Computed values

Q: What does DFT (r2SCAN) give for Cu diffusion along the symmetric tilt grain boundary of hcp Ru with boundary plane (11-23) and tilt axis [1-100] (remark: this method missed its lab check)?
A: The E_segr vs the solute in its ground-state site in bulk Ru (<0 = bound) is -0.68 eV.